Calculated properties

## In2Al2NSb3 (P-4m2)
r2SCAN results
formation energy: -0.02 eV/atom

## OSc₆Zn₂ (Fm3̄m)
r2SCAN results
formation energy: -0.88 eV/atom

## C₂GaSZr₄ (P6̄m2)
vdW-DF3-opt1 results
formation energy: -1.20 eV/atom

## AlPt₂Rh (P4/mmm)
r²SCAN+rVV10 results
formation energy: -0.65 eV/atom

## Pb₃S₄Zn (C2/m)
r2SCAN results
remark: doubtful: it relaxed to a cell whose proportions differ from the given one's by over 8%
formation energy: -0.65 eV/atom

## Al₃AuRu₂ (Cmmm)
r2SCAN results
formation energy: -0.71 eV/atom

## In₂TaTi (P4/mmm)
MACE-MPA-0 (machine-learned potential) results
formation energy: 0.02 eV/atom

## ordered Cd₀.₄Zn₀.₆ (P3̄m1)
HSE06 results
formation energy: 0.15 eV/atom

## BiNa₃Se₄ (Cmmm)
HSE06 results
formation energy: -0.62 eV/atom

## MgTi2Mo (P4/mmm)
r2SCAN results
formation energy: -0.03 eV/atom

## AgKO₂ (Pmmm)
N12 results
formation energy: -0.58 eV/atom

## strontium metatantalate (P4/mmm)
MS2 results
remark: doubtful: it includes the strain energy of another functional's geometry
formation energy: -3.13 eV/atom